r2SCAN predicts that SnNb₂O₆ in R3m has a dimensionless Fröhlich coupling strength for electrons of 7.70, a Fröhlich polaron coupling constant for holes of 6.52 and a mean LO phonon frequency ω_LO of 61 meV.
r2SCAN gives Li₂C₂O₄ in P2₁/c a dimensionless Fröhlich coupling strength for electrons of 9.89 and a mean LO phonon frequency ω_LO of 50 meV.
r2SCAN predicts that Sr3Al3Ge2SbO14 in P321 has a dimensionless Fröhlich coupling strength for electrons of 2.69, a polaron binding energy E_pol (electron) of 142 meV, a polaron effective mass m*_p (electron) of 0.76 mₑ, a Fröhlich polaron coupling constant for holes of 8.60 and a mean LO phonon frequency ω_LO of 51 meV.
r2SCAN predicts that MgS₂ in Pa-3 has a dimensionless Fröhlich coupling strength for electrons of 1.28, a polaron binding energy E_pol (electron) of 57 meV, a polaron effective mass m*_p (electron) of 1.0 mₑ, a Fröhlich polaron coupling constant for holes of 1.74, a h⁺ polaron binding energy of 78 meV and a mean LO phonon frequency ω_LO of 44 meV.
r2SCAN predicts that TlAlF₄ in C2/c has a dimensionless Fröhlich coupling strength for electrons of 6.78, a Fröhlich polaron coupling constant for holes of 12.5 and a mean LO phonon frequency ω_LO of 30 meV.
r2SCAN predicts that chalcopyrite BeSnN₂ has a dimensionless Fröhlich coupling strength for electrons of 0.454, a polaron binding energy E_pol (electron) of 40 meV, a polaron effective mass m*_p (electron) of 0.23 mₑ, a Fröhlich polaron coupling constant for holes of 0.929, a h⁺ polaron binding energy of 82 meV and a mean LO phonon frequency ω_LO of 87 meV.
r2SCAN predicts that Sr₃Ta₂O₈ in C2/c has a dimensionless Fröhlich coupling strength for electrons of 4.42, a polaron binding energy E_pol (electron) of 301 meV, a polaron effective mass m*_p (electron) of 7.5 mₑ, a Fröhlich polaron coupling constant for holes of 8.19 and a mean LO phonon frequency ω_LO of 64 meV.
r²SCAN+rVV10 and r²SCAN gives Ga₂Se₅ in I4/m a dimensionless Fröhlich coupling strength for electrons of 0.686, a polaron binding energy E_pol (electron) of 17 meV, a polaron effective mass m*_p (electron) of 0.26 mₑ and a mean LO phonon frequency ω_LO of 24 meV.
r2SCAN gives CaY₂HfO₆ in R3 a dimensionless Fröhlich coupling strength for electrons of 2.00, a polaron binding energy E_pol (electron) of 155 meV, a polaron effective mass m*_p (electron) of 0.87 mₑ and a mean LO phonon frequency ω_LO of 75 meV.
r2SCAN predicts that Mg2Ti3O8 in C2/m has a dimensionless Fröhlich coupling strength for electrons of 3.44, a polaron binding energy E_pol (electron) of 291 meV, a polaron effective mass m*_p (electron) of 4.0 mₑ and a mean LO phonon frequency ω_LO of 82 meV.
r2SCAN gives Na₂TiGeO₅ in P4/nmm a dimensionless Fröhlich coupling strength for electrons of 6.93, a Fröhlich polaron coupling constant for holes of 6.60 and a mean LO phonon frequency ω_LO of 58 meV.
r2SCAN predicts that Ca₂ScAlS₅ in Cmc2₁ has a dimensionless Fröhlich coupling strength for electrons of 1.95, a polaron binding energy E_pol (electron) of 75 meV, a polaron effective mass m*_p (electron) of 0.94 mₑ, a Fröhlich polaron coupling constant for holes of 2.62, a h⁺ polaron binding energy of 102 meV and a m_pol (holes) of 2.3 mₑ.